At the r²SCAN level, a neutral Ge vacancy defect (Vac_Ge) in Li4GeSiO6 [Pmn21] shows a M_tot(with vacancy) − M_tot(pristine) of 2 μB.

At the r²SCAN level, a neutral N vacancy defect (Vac_N) in Be9C3N2 [I-4m2] shows a M_tot(with vacancy) − M_tot(pristine) of 1 μB.

According to r²SCAN+rVV10, a neutral Se vacancy in Sr3Sn2Se5 [P1] has a M_tot(with vacancy) − M_tot(pristine) of 0.00 μB.

According to r²SCAN, a neutral O vacancy defect (Vac_O) in KNa11BiNb3O16 [Cm] has a M_tot(with vacancy) − M_tot(pristine) of 0.00 μB.